First-principles data

When Zr$_{3}$GeO$_{8}$ in #121 is calculated with DFT-PBEsol, the a is 5.000 Å and the c-axis lattice parameter is 10.43 Å. As measured, Zr3GeO8 (I-42m) has a = 5.005, c = 10.55 Å (neutron diffraction).